First-principles data

[LAK on r²SCAN geometries] amorphous gallium zinc oxide with an atomic Ga:Zn ratio of 5:1, O atom (bonded to 3 Ga at 1.85 to 1.89 Å) (the highest in coupling of 3 such), defect-free, quenched sample 6 (remark: such values missed their lab check; a learned potential made the glass): quadrupole coupling C_Q of ¹⁷O = 5.97 MHz
[r²SCAN with semicore states] amorphous In-Ga-Zn-O (In:Ga:Zn = 1:2:1), O atom (bonded to 3 Ga and 1 Zn at 1.86 to 2.24 Å), defect-free, quenched sample 7 (remark: such values missed their lab check; a learned potential made the glass): quadrupole coupling C_Q of ¹⁷O = 3.42 MHz
[DFT (r2SCAN)] amorphous In-Ga oxide (In:Ga = 1:2), O atom (bonded to 1 In and 2 Ga; 3.79 Å from the defect) at interstitial H (charge -1; as a hydroxyl; nearest metals Ga at 2.5 Å, Ga at 2.6 Å, In at 2.9 Å, In at 3.1 Å and Ga at 3.3 Å) (remark: such values missed their lab check; a learned potential made the glass; it may ionize in a larger cell; metals trap two of the electrons, and in HSE06 such forms are almost never as stable as charge +1): quadrupole coupling C_Q of ¹⁷O = 4.19 MHz, field-gradient asymmetry η = 0.41
[HSE06 on r²SCAN geometries] amorphous In-Ga oxide (In:Ga = 2:1), O atom (bonded to 3 In and 1 Ga; to 2 In and 1 Ga without the defect; 2.67 Å from the defect) at interstitial H (charge -1; as a hydroxyl; nearest metals Ga at 2.5 Å, In at 2.5 Å, In at 2.9 Å, In at 2.9 Å and Ga at 2.9 Å) (remark: such values missed their lab check; a learned potential made the glass; metals trap two of the electrons, and in HSE06 such forms are almost never as stable as charge +1; includes a lasting rearrangement of the glass): quadrupole coupling C_Q of ¹⁷O = -1.64 MHz
[HSE06 on r²SCAN geometries] amorphous indium zinc oxide with an atomic In:Zn ratio of 1:2, O atom (bonded to 3 In and 1 Zn; 3.86 Å from the defect) at interstitial H (charge -1; as a hydroxyl; nearest metals In at 2.4 Å, Zn at 2.5 Å, Zn at 2.5 Å, In at 2.6 Å and Zn at 3.4 Å) (remark: such values missed their lab check; a learned potential made the glass; it may ionize in a larger cell; metals trap two of the electrons, and in HSE06 such forms are almost never as stable as charge +1): quadrupole coupling C_Q of ¹⁷O = -1.31 MHz
[r²SCAN with semicore states] amorphous In-Ga-Zn-O (In:Ga:Zn = 3:1:1), O atom (bonded to 3 In at 2.02 to 2.18 Å), defect-free, quenched sample 5 (remark: such values missed their lab check; a learned potential made the glass): quadrupole coupling C_Q of ¹⁷O = 2.98 MHz
[LAK on r²SCAN geometries] amorphous Ga-Zn oxide (Ga:Zn = 1:5), O atom (bonded to 4 Zn; 3.97 Å from the defect) at an O vacancy (charge 0; the missing O was bonded to 4 Zn; nearest metals Zn at 1.3 Å, Zn at 1.7 Å, Zn at 1.8 Å, Zn at 2.9 Å and Zn at 3.5 Å) (remark: such values missed their lab check; a learned potential made the glass): quadrupole coupling C_Q of ¹⁷O = -2.35 MHz
[HSE06 on r²SCAN geometries] amorphous gallium zinc oxide with an atomic Ga:Zn ratio of 1:1, O atom (bonded to 1 Ga and 2 Zn; 3.14 Å from the defect) at an O vacancy with one H 4.0 Å away (charge -1; as H on metal; the missing O was bonded to 2 Ga and 2 Zn; the metals nearest to the vacant site are Ga at 1.3 Å, Zn at 1.8 Å, Zn at 2.1 Å, Zn at 3.2 Å and Zn at 3.4 Å) (remark: such values missed their lab check; a learned potential made the glass; metals trap two of the electrons): quadrupole coupling C_Q of ¹⁷O = 5.04 MHz
[HSE06 on r²SCAN geometries] amorphous In-Ga-Zn oxide (In:Ga:Zn = 2:3:1), O atom (bonded to 2 In and 1 Ga; 2.78 Å from the defect) at an O vacancy holding two H (charge +2; as one H on metal and a hydroxyl; the missing O was bonded to 1 In, 2 Ga and 1 Zn; nearest metals Ga at 1.8 Å, Ga at 2.3 Å, In at 2.4 Å, Zn at 2.8 Å and Ga at 3.4 Å) (remark: such values missed their lab check; a learned potential made the glass): quadrupole coupling C_Q of ¹⁷O = 5.09 MHz
[r²SCAN with semicore states] amorphous indium gallium oxide with an atomic In:Ga ratio of 3:1, O atom (bonded to 2 In and 1 Ga at 1.84 to 2.14 Å), defect-free, quenched sample 8 (remark: such values missed their lab check; a learned potential made the glass): quadrupole coupling C_Q of ¹⁷O = 6.19 MHz
[DFT (r2SCAN)] amorphous In-Ga-Zn-O (In:Ga:Zn = 2:1:1), O atom (bonded to 2 In and 2 Zn; 3.66 Å from the defect) at two interstitial H from a split H2 (charge 0; as one H on metal and a hydroxyl; the metals nearest to either H are In at 1.7 Å, Zn at 2.5 Å, Ga at 2.6 Å, In at 2.6 Å and Ga at 3.0 Å) (remark: such values missed their lab check; a learned potential made the glass; the structure isn't a minimum in HSE06): quadrupole coupling C_Q of ¹⁷O = -4.88 MHz, field-gradient asymmetry η = 0.64
[DFT (r2SCAN)] amorphous gallium zinc oxide with an atomic Ga:Zn ratio of 2:1, O atom (neighbours Ga at 1.87 Å (which has 3 O), Ga at 1.88 Å (5 O), Ga at 1.98 Å (5 O); 3.06 Å from the defect) at an O vacancy (charge 0; the missing O was bonded to 3 Ga; nearest metals Ga at 1.4 Å, Ga at 1.6 Å, Ga at 2.0 Å, Zn at 3.4 Å and Ga at 3.5 Å) (remark: such values missed their lab check; a learned potential made the glass): quadrupole coupling C_Q of ¹⁷O = 4.90 MHz, field-gradient asymmetry η = 0.56